[Au(C$_{3}$H$_{4}$N$_{2}$)(OH)](aq), linear, singlet, ligand bound by 1 ring N, protonated at ring N; ligand, in any protonation state: pyrazole | B3LYP-D4/C-PCM with 12 explicit outer waters | mean bond length from Au to the ligand's ring N 2.021 Å | mean bond length from Au to hydroxide 2.015 Å | number of hydrogen bonds donated to the outer waters 2 | number of hydrogen bonds accepted from the outer waters 2
[Au(C$_{6}$H$_{5}$N$_{3}$)(H$_{2}$O)]⁺ dissolved in water, linear, singlet, ligand bound by 1 ring N, protonated at ring N; ligand, in any protonation state: benzotriazole | B3LYP-D4/C-PCM with 12 explicit outer waters | mean bond length from Au to the ligand's ring N 2.012 Å | mean bond length from Au to water 2.053 Å | number of hydrogen bonds donated to the outer waters 3 | number of hydrogen bonds accepted from the outer waters 1